clean Si(001)-(2×1) surface, band of the rock of SbH2 bonded to Si (one mode per cell) at the reacting site after the step SbH3(g) → SbH2* + H* (at the two atoms of one dimer (bare Si and bare Si)), slab model with a cell area of 2.4 nm²; rev-vdW-DF2 (remark: the product may have lower forms); harmonic wavenumber 514 cm-1